Calculated properties

Compound  Symmetry  Theory  Remark  Total magnetic moment per atom [μB per atom]
Cl₂MnO  Immm, No. 71  r²SCAN+rVV10  -  0.00
Ni₂S₂Tl  I4/mmm, No. 139  r²SCAN+rVV10  -  0.00
PtSe₄Ti  P2/m, No. 10  HSE06+D3  -  0.00
C15b Laves phase Cu₄MgSn  -  PBE  -  0.00
Br₆MnNiTl₂  P2₁/c, No. 14  r²SCAN+U+rVV10  -  0.30
HgK₂SnTe₄  I4̄2m, No. 121  r²SCAN+rVV10  -  0.00
OsRu₃Sc₂  P6₃/mmc, No. 194  r²SCAN  -  0.00
CaH₂Mn₂O₈Sr₃  P1, No. 1  r²SCAN+rVV10  -  0.00
Cu₃Ho₄Os  Pmn2₁, No. 31  r²SCAN  4f moments left out  0.00
MgMnO2(OH)2  Fdd2  PBE+U  -  0.38
BBaClO₂  P2₁, No. 4  r²SCAN+rVV10  -  0.00
Ca2MnOsO6  P21/m  r²SCAN  -  0.00